Simulation summary

formula, theory, interfacial work of separation [J m-2], minimum atom–atom distance between film and substrate [Å], Φ(NiAs) − Φ(TiSi) [eV]
P63/mmc NiAs(10-10) on Pnma TiSi(110), r2SCAN+rVV10, 2.66, 2.30, 0.969